Crystal; Symmetry; System; Functional; Remark; Result
reaction Al(acac)* → Al* + acac* on Al-terminated θ-CuAl2(001); -; acac: acetylacetonate; harmonic transition-state theory on r²SCAN+rVV10//rev-vdW-DF2; "the same calculation in rev-vdW-DF2 missed its lab check on barriers; the surface itself rearranges; DFT didn't follow the whole path"; "log10 of the forward rate constant in s⁻¹ (200 °C) 5.2; log10 of the forward rate constant in s⁻¹ (300 °C) 6.6; log10 of the forward rate constant in s⁻¹ (400 °C) 7.6; log10 of the backward rate constant in s⁻¹ (300 °C, per site at unit coverages) 2.6"
indium(III) arsenide; No. 216; 1/2[1-10](110) slip; HSE06 on r²SCAN geometries; "not checked against measurements; the cell has little or no gap"; unstable stacking fault energy (relaxed only along the normal) 1134 mJ/m²
cyclo[CH2CHCHCHCHCH] adsorbed on Cu(111); -; -; RPBE//rev-vdW-DF2; the same calculation in rev-vdW-DF2 missed its lab check; formation energy (against CH4(g) and H2(g)) 8.28 eV
ScAl7N8; Cm; Ni on Al's site, an ordered alloy, on the 2a site with 4 N neighbours at a mean 1.91 Å; DFT-r2SCAN; -; local moment on the Ni atom (charge -2, in its PAW sphere) 0.98 μB
gas-phase reaction VO(NMe2)3 → V(O)H(NMe2)2 + MeN=CH2; -; -; PBE0-D3(BJ); not checked against measurements; "activation enthalpy at 298 K (one step) 216.7 kJ/mol; activation entropy at 298 K and 1 bar (one step) 1 J/(mol K)"
Al–Br bond cleavage (Al(CH3CH(CH2)CH3)3Br* → Al(CH3CH(CH2)CH3)3* + Br*) on the Al termination of γ-TiAl(110); -; -; rev-vdW-DF2; "this method missed its lab check; only an estimate, as no saddle converged"; activation barrier from the adsorbed reactant 0.38 eV
Al(C2H5) adsorbed on Al/Sc-terminated Al3Sc(111); -; -; r²SCAN+rVV10//rev-vdW-DF2; the same calculation in rev-vdW-DF2 missed its lab check; formation energy (against Al(s), CH4(g) and H2(g)) 0.85 eV
4H-silicon carbide; -; substitutional Mo on the C site, 4H structure, Mo relaxed to an interstitial-like position next to the vacant hexagonal carbon site, defect charge +2, 1×10²⁰ defects per cm³, excluding scattering by free carriers; PBEsol (partly with r²SCAN force constants) + T-matrix and Boltzmann transport; "the same calculation in r2SCAN missed its lab check on dopants that give free carriers; the defect's scattering is probably a little low; from a small supercell, whose images affect the defect strongly"; "mean phonon-defect scattering rate (2 THz) 2.6 ns⁻¹; mean phonon-defect scattering rate (3 THz) 280 ns⁻¹; mean phonon-defect scattering rate (4 THz) 48 ns⁻¹; mean phonon-defect scattering rate (6 THz) 230 ns⁻¹; mean phonon-defect scattering rate (8 THz) 220 ns⁻¹; mean phonon-defect scattering rate (12 THz) 200 ns⁻¹"
zircon (ZrSiO4); -; substitutional Ir on the Zr site; DFT-HSE06; -; "distance from the Ir atom to its nearest neighbour, O (charge -1) 2.01 Å; displacement of the Ir atom from the lattice site (charge -1) 0.48 Å; distance from the Ir atom to its nearest neighbour, O (charge -2) 2.09 Å; displacement of the Ir atom from the lattice site (charge -2) 0.46 Å; distance from the Ir atom to its nearest neighbour, O (charge -3) 2.07 Å; displacement of the Ir atom from the lattice site (charge -3) 0.73 Å"
process AlFBr(g) + e⁻ → AlBr(g) + F⁺(g) + 2e⁻; -; -; PBE0-D3(BJ)//ωB97X-D3(BJ); not checked against measurements; thermochemical threshold energy at 0 K 22.05 eV
gas-phase reaction In(MeCp)3 → In(MeCp)2 + MeCp; -; -; ωB97M-V//PBE0-D3(BJ); "not checked against measurements; a species has a lower, rearranged form"; "bond dissociation enthalpy at 298 K 207.0 kJ/mol; Gibbs energy of reaction at 298 K and 1 bar 142 kJ/mol; Gibbs energy of reaction at 500 K and 1 bar 95 kJ/mol; Gibbs energy of reaction at 700 K and 1 bar 49 kJ/mol"
gaseous SiF2(OSiMe3); -; name: difluoro(trimethylsiloxo)silicon; ωB97M-V//ωB97X-D3(BJ); not checked against measurements; "vertical ionization energy 9.06 eV; adiabatic ionization energy (the cation is rearranged) 5.78 eV; vertical electron affinity 1.22 eV; adiabatic electron affinity 2.23 eV; anion vertical detachment energy 3.18 eV"
hydrolysis of the Si-Si bond in SiF3-Si(SiH3)3 (a cluster model of silicon) in aqueous solution; -; model with 3 extra explicit waters, reacting associatively in pure water; ωB97M-V/SMD//B3LYP-D4; "this method missed its lab check; the change with temperature is unreliable"; "Gibbs energy barrier at 80 °C (largest rise from the reactants or any minimum reached first) 78.9 kJ/mol; log10 of the Eyring rate per bond in s⁻¹ (80 °C, in pure water) 1.2; Gibbs energy barrier at 160 °C (largest rise from the reactants or any minimum reached first) 93.3 kJ/mol; log10 of the Eyring rate per bond in s⁻¹ (160 °C, in pure water) 1.7"
amorphous In-Ga oxide (In:Ga = 1:1); -; "In atom (neighbours O at 2.09, 2.10, 2.11, 2.28 and 2.36 Å; nearest metal Ga at 2.81 Å; 2.66 Å from the defect) at interstitial H (charge +1; as a hydroxyl; nearest metals In at 2.7 Å, In at 2.7 Å, Ga at 2.8 Å, In at 2.8 Å and In at 2.9 Å)"; HSE06 on r²SCAN geometries; "such values missed their lab check, which had only other elements; a learned potential made the glass; includes a lasting rearrangement of the glass"; "quadrupole coupling C_Q of ¹¹⁵In 306 MHz; field-gradient asymmetry η 0.79"
one N atom replacing one O atom in a-InGaZnO4; -; O site originally coordinated by two Ga at 1.84 and 1.88 Å and one Zn at 2.03 Å; DFT-r2SCAN; "a learned potential made the glass; not checked against measurements, and a related check on crystals missed; the RPA puts such levels lower in energy; one site in one model"; transition level below conduction band (+1/-1) 0.71 eV
Si2ON2; Cmc21; vanadium (V, which isn't a vacancy) on Si's site, with the pure elements as reservoirs; r²SCAN with HSE06 band edges; not checked against measurements; "formation energy with Fermi level in mid gap 1.82 eV; most stable charge with Fermi level in mid gap 0.00 e"
gas-phase silylation Cu(acac)2 + SiH4 → Cu(SiH3)(acac) + Hacac; -; Hacac: acetylacetone (enol), acac: acetylacetonate; ωB97M-V//ωB97X-D3(BJ); -; "Eckart tunneling factor at the highest transition state (100 °C) 3.5; Eckart tunneling factor at the highest transition state (200 °C) 2.2; Eckart tunneling factor at the highest transition state (300 °C) 1.7; Eckart tunneling factor at the highest transition state (400 °C) 1.5"
C6H6_ads on rhodium (211); -; -; detailed balance with unit sticking on r²SCAN+rVV10//rev-vdW-DF2; "the same calculation in rev-vdW-DF2 missed its lab check on binding energies; the slab's lower magnetic state isn't used"; "log10 of the desorption rate constant in s⁻¹ (200 °C) -13.8; log10 of the desorption rate constant in s⁻¹ (300 °C) -8.4; log10 of the desorption rate constant in s⁻¹ (400 °C) -4.7"
*CH2CHC(O)CHCCHC → *CHCHC(O)CHCCHC + *H over Ni(111); -; -; rev-vdW-DF2; not checked against measurements; reaction energy (each species adsorbed separately) 0.08 eV
Si(100)-(2×1), with one H on each dimer atom; -; reaction RuO4 → RuO3* + O* (with further changes of bonds, opening one of the surface's Si-Si bonds, with one of its O inserted into a bond of the surface), 1.18 nm² cell, gas at 10 Pa; transition-state theory on r²SCAN+rVV10; "this method missed its lab check on sticking probabilities; a higher saddle may lie on the way; a lower, reacted state exists; a spin crossing wasn't calculated; a structure isn't fully relaxed; an electron probably moves on adsorption; an unconfirmed saddle; other bonds change too; the path was followed in a higher electronic state; with estimated vibrations"; "log10 of the net rate per site in s⁻¹, ignoring competing reactions (150 °C) 4.3; log10 of the net rate per site in s⁻¹, ignoring competing reactions (250 °C) 4.3; log10 of the net rate per site in s⁻¹, ignoring competing reactions (350 °C) 4.2; log10 of the net rate per site in s⁻¹, ignoring competing reactions (450 °C) 4.2"
α-Al2O3; R-3c; Se on O's site, neutral, 1e20 defects/cm³; r²SCAN + T-matrix and Boltzmann transport; this method missed its lab check; "mean phonon-defect scattering rate (2 THz) 1.3 ns⁻¹; mean phonon-defect scattering rate (3 THz) 11 ns⁻¹; mean phonon-defect scattering rate (4 THz) 170 ns⁻¹; mean phonon-defect scattering rate (6 THz) 260 ns⁻¹; mean phonon-defect scattering rate (8 THz) 190 ns⁻¹; mean phonon-defect scattering rate (12 THz) 200 ns⁻¹"
Ga-doped wurtzite Al0.67Sc0.33N with Ga on 16.7% of cation sites; -; (0001) growth plane, +2% biaxial strain, disorder represented by a single quasi-random Al24Sc16Ga8N48 supercell; DFT-r2SCAN; not checked against measurements; longitudinal sound speed along c at open circuit 8.02 km/s
clean W(110); -; C atom (bonded to 2 H, O and C) of intact adsorbed EtOH, surface coverage 0.88 nm⁻²; PBEsol ΔSCF on r²SCAN+rVV10 geometries; its lab check passed, but had no case like this; core-level C 1s binding energy (from the Fermi level, calibrated to one measured line) 286.69 eV
monoclinic ZrO2(-111), hydroxylated (4.5 bridging OH per nm²); -; "MoO2Cl2 adsorbed on a full inhibitor layer of butanal (bound by butanal + H* → C4H9O*; 3.0 per nm²), cell footprint 1.33 nm², gas pressure set to 10 Pa"; transition-state theory on optB88-vdW//r²SCAN+rVV10; "not checked against measurements; it binds more strongly between the inhibitors; rates may be too high at low temperature; with estimated vibrations"; log10 of the equilibrium fractional coverage by the intact molecule, ignoring reactions (400 °C) -4.7
gaseous GaCl(OMe); -; name: chloro(methoxo)gallium; PBE0-D3(BJ)//ωB97X-D3(BJ); not checked against measurements; "vertical ionization energy 8.82 eV; adiabatic ionization energy 7.82 eV; vertical electron affinity 1.91 eV; adiabatic electron affinity 2.59 eV; anion vertical detachment energy 3.17 eV"
homogeneous gas reaction in which Pt(CH3)2 oxidatively adds CH3CH2I to afford Pt(C2H5)(CH3)2I; -; -; CCSD(T)//ωB97X-D3(BJ); the same calculation in ωB97M-V missed its lab check on transition metals' reaction enthalpies; reaction enthalpy at 298 K -145.3 kJ/mol
dissociative electron attachment to gas-phase HfBr4 yielding Br⁻ and HfBr3; -; -; ωB97M-V//ωB97X-D3(BJ); not checked against measurements; thermochemical threshold energy at 0 K 1.20 eV
m-hafnia; -; substitutional C on the O site, O site with Hf coordination number 3 and average bond distance 2.08 Å, supercell moment 0 μB for charge +2, 1 μB for charge +1, metastable atomic arrangement for charge +2; DFT-HSE06; "one charge is never the lowest (negative U); the spin is unsure; a lower electronic state was found; such barriers missed their lab check, and real ones can be far lower"; "classical capture barrier from the configuration-coordinate curves (electron capture at charge +2) 0.73 eV; Marcus capture barrier (electron capture at charge +2) 0.60 eV"
SiF2 adsorbed on Si-terminated CoSi2(111); -; -; optB88-vdW//rev-vdW-DF2; the same calculation in rev-vdW-DF2 missed its lab check; "adsorption energy (negative if bound) -1.94 eV; formation energy (against HF(g), SiH4(g) and H2(g)) -3.13 eV"
SiO2(101) surface (α-cristobalite) bearing 4.9 OH/nm² as single silanols; -; "reaction O-HfI3* + H2O → O-HfI2(OH)* + HI (co-reactant's ligand exchange; following O-H* + HfI4 → O-HfI3* + HI; the grafted Hf is bonded to one O and one OH of the surface), 1.63 nm² surface cell"; HSE06-D3(BJ)//r²SCAN+rVV10; r2SCAN+rVV10 missed its lab check on barriers; "activation barrier (from the adsorbed state) 1.13 eV; transition-state energy (relative to the separated reactants) -0.02 eV; reverse barrier (from an intermediate) 0.31 eV; overall barrier (largest rise from any state to a later one, desorption included) 1.39 eV"
beta-silicon nitride; -; substitutional Cr on the Si site, charge -1, spin 3/2, about Cs symmetry, nucleus: N with 2 Si at 1.68 Å and 1 Cr at 1.89 Å, 1.89 Å from the atom with the most spin; DFT-HSE06; -; net p spin on the atom (in its PAW sphere) -0.006 electrons
ZB indium(III) phosphide; -; In vacancy, charge -2, spin 1/2, about C3v symmetry, nucleus: In with 4 P at 2.53 to 2.60 Å, 6.37 Å from the atom with the most spin, mean of 3 alike; DD-PBE0 on HSE06 geometries; the isotropic part lacks core polarization; "isotropic ¹¹⁵In hyperfine coupling a 27.6 MHz; axial ¹¹⁵In hyperfine coupling b (A∥ = a + 2b) 3.58 MHz"